Calculations on an O atom (bonded to 2 In, 1 Ga and 1 Zn; 2.71 Å from the defect) at an O vacancy (charge 0; the missing O was bonded to 2 In and 1 Ga; nearest metals In at 1.9 Å, In at 1.9 Å, Ga at 3.0 Å, In at 3.1 Å and Ga at 3.5 Å) in amorphous InGaZnO4 with r2SCAN (remark: such values missed their lab check; a learned potential made the glass) yield a NQCC C_Q for ¹⁷O of 4.87 MHz and an EFG tensor asymmetry of 0.35.

Calculations on Re at the Si position in quartz (SiO₂) (P3₂21) (N↑ − N↓ equivalent to 2 μB at q = +1 and 1 μB at q = 0) with HSE06 + one-dimensional multiphonon theory (remark: from an extrapolated curve; other routes probably dominate; such values missed their lab check badly, and real capture can be far faster) yield a direct MPE electron capture cross section at 300 K (initial charge +1) of 2.8e-22 cm², a direct MPE electron capture cross section at 150 K (initial charge +1) of 3.7e-23 cm², a direct MPE electron capture cross section at 450 K (initial charge +1) of 2.7e-21 cm², an electron capture coefficient C_n at 300 K by direct multiphonon capture, initial charge state +1 of 4.7e-15 cm³/s and an activation energy of the electron capture cross-section near 300 K, charge state +1 of 0.12 eV.